First-principles data

We ran HSE06 on the point defect La_Na (q = 0) (site 2 of 2) in Na₂LaTlI₆ [R3, no. 146] (supercell of 30 atoms) and found that its calculated widest gap near the Fermi level is 2.911 eV and its calculated gap between filled and empty levels is 0.456 eV.
When a two-dimensional crystal of BaPbI [R3̄m, no. 166] (2-layer slab) is calculated with r2SCAN+D3(BJ), the cleavage energy is 0.16 J/m2.
We ran HSE06 on the PbCdOCl₂ (010) surface [P2₁/c, no. 14] (film thickness 6.0 Å) and found that its mean distance to the nearest neighbour is 2.323 Å, its distance between the film's outermost nuclei is 5.826 Å and its shortest distance between two atoms is 2.194 Å.
When the point defect P_S (site 3 of 3) in TiPtS₃Se [P3m1, no. 156] (on 1 of 12 sublattice sites) is calculated with r2SCAN+D3(BJ), the substitution energy is 2.06 eV.